Computed values

When tetragonal (P42/nmc) ZrO2 with Y on 12.5% of the cation sites and compensating vacancies on 3.12% of the O sites, with the dopants filling adjacent cation planes in turn, normal to the polar phase's a axis (stress-free, Zr28Y4O62 cell) is calculated with r2SCAN+rVV10, the effective coordination number of Y is 7.3, the mean bond length of Y is 2.316 Å, the effective coordination number of Zr is 6.7, the mean bond length of Zr is 2.153 Å, the effective coordination number of O is 3.5 and the mean bond length of O is 2.169 Å.
When (Y,Ta)-codoped Hf₀.₅Zr₀.₅O₂ in the non-polar Pbcn phase, with Y on 12.5% and Ta on 12.5% of cation sites (stress-free, one quasi-random Hf12Zr12Y4Ta4O64 cell) is calculated with r2SCAN+rVV10, the effective coordination number of Y is 5.8, the mean bond length of Y is 2.227 Å, the effective coordination number of Hf is 5.7, the mean bond length of Hf is 2.082 Å, the effective coordination number of Zr is 5.7 and the mean bond length of Zr is 2.094 Å.
When P42/nmc-phase Hf₀.₅Zr₀.₅O₂ whose cation sites are 6.25% Y and whose O sites are 1.56% vacant, the vacancies compensating the dopant (clamped to the polar phase's (111) plane at +2% biaxial strain, in its own lowest orientation, one quasi-random Hf15Zr15Y2O63 cell) is calculated with r2SCAN+rVV10 (remark: the tetragonal cell is distorted, and is tetragonal only on average), the effective coordination number of Y is 7.3, the mean bond length of Y is 2.322 Å, the effective coordination number of Hf is 6.3, the mean bond length of Hf is 2.126 Å, the effective coordination number of Zr is 6.5 and the mean bond length of Zr is 2.151 Å.
We ran r2SCAN+rVV10 on antipolar HfO₂ (orthorhombic, Pbca, No. 61) with cation-site occupancies of 3.12% Y and 3.12% Gd and a compensating O-site vacancy fraction of 1.56% (stress-free, one quasi-random Hf30YGdO63 cell) and found that its effective coordination number of Y is 6.8, its mean bond length of Y is 2.261 Å, its effective coordination number of Hf is 6.7, its mean bond length of Hf is 2.132 Å, its effective coordination number of Gd is 6.0 and its mean bond length of Gd is 2.285 Å.
When P42/nmc HfO₂ containing 12.5 cation% Y, 6.25 cation% Ti and compensating vacancies on 3.12% of O sites (stress-free, one quasi-random Hf26Y4Ti2O62 cell) is calculated with r2SCAN+rVV10 (remark: the tetragonal cell is distorted, and is tetragonal only on average), the effective coordination number of Y is 7.7, the mean bond length of Y is 2.315 Å, the effective coordination number of Hf is 6.7, the mean bond length of Hf is 2.135 Å, the effective coordination number of Ti is 4.6 and the mean bond length of Ti is 1.910 Å.
We ran r2SCAN+rVV10 on HfO₂ (polar orthorhombic Pca2₁) doped with Y on 6.25% of the cation sublattice and charge-balanced by vacancies on 1.56% of O sites ((111) film at +3% biaxial strain, one quasi-random Hf30Y2O63 cell) and found that its effective coordination number of Y is 6.4, its mean bond length of Y is 2.279 Å, its effective coordination number of Hf is 6.4, its mean bond length of Hf is 2.136 Å, its effective coordination number of O is 3.3 and its mean bond length of O is 2.144 Å.
We ran r2SCAN+rVV10 on tetragonal (P42/nmc) ZrO2 with Y on 6.25% of the cation sites and compensating vacancies on 1.56% of the O sites (clamped to the polar phase's (111) plane at +1% biaxial strain, in its own lowest orientation, one quasi-random Zr30Y2O63 cell) and found that its effective coordination number of Y is 7.6, its mean bond length of Y is 2.321 Å, its effective coordination number of Zr is 6.5, its mean bond length of Zr is 2.153 Å, its effective coordination number of O is 3.3 and its mean bond length of O is 2.162 Å.
When antipolar HfO₂ (orthorhombic, Pbca, No. 61) with cation-site occupancies of 12.5% Y and 6.25% Si and a compensating O-site vacancy fraction of 3.12% (stress-free, one quasi-random Hf26Y4Si2O62 cell) is calculated with r2SCAN+rVV10, the effective coordination number of Y is 6.7, the mean bond length of Y is 2.278 Å, the effective coordination number of Hf is 6.4, the mean bond length of Hf is 2.117 Å, the effective coordination number of Si is 4.9 and the mean bond length of Si is 1.733 Å.
We ran r2SCAN+rVV10 on monoclinic (P21/c) ZrO2 with Y on 6.25% of the cation sites and Nb on 6.25% of the cation sites (clamped to the polar phase's (001) plane at +2% biaxial strain, in its own lowest orientation, one quasi-random Zr28Y2Nb2O64 cell) and found that its effective coordination number of Y is 6.7, its mean bond length of Y is 2.252 Å, its effective coordination number of Zr is 6.6, its mean bond length of Zr is 2.139 Å, its effective coordination number of Nb is 6.3 and its mean bond length of Nb is 2.037 Å.
When Y/Ta co-doped tetragonal Hf₀.₅Zr₀.₅O₂ (P42/nmc) with 6.25% Y and 6.25% Ta on the cation sites (stress-free, one quasi-random Hf14Zr14Y2Ta2O64 cell) is calculated with r2SCAN+rVV10, the effective coordination number of Y is 7.7, the mean bond length of Y is 2.307 Å, the effective coordination number of Hf is 6.5, the mean bond length of Hf is 2.133 Å, the effective coordination number of Zr is 6.7 and the mean bond length of Zr is 2.154 Å.
We ran r2SCAN+rVV10 on tetragonal (P42/nmc) HfO2 with Y on 3.12% of the cation sites, Sc on 3.12% of the cation sites and compensating vacancies on 1.56% of the O sites (stress-free, one quasi-random Hf30YScO63 cell) (remark: the tetragonal cell is distorted, and is tetragonal only on average) and found that its effective coordination number of Y is 7.6, its mean bond length of Y is 2.318 Å, its effective coordination number of Hf is 6.6, its mean bond length of Hf is 2.134 Å, its effective coordination number of Sc is 5.6 and its mean bond length of Sc is 2.116 Å.
We ran r2SCAN+rVV10 on Y,F-codoped polar orthorhombic Hf₀.₅Zr₀.₅O₂ (Pca2₁) with Y on 6.25% of cation sites and F on 3.12% of anion sites (stress-free, one quasi-random Hf15Zr15Y2O62F2 cell) and found that its effective coordination number of Y is 6.9, its mean bond length of Y is 2.251 Å, its effective coordination number of Hf is 6.8, its mean bond length of Hf is 2.134 Å, its effective coordination number of Zr is 6.7 and its mean bond length of Zr is 2.145 Å.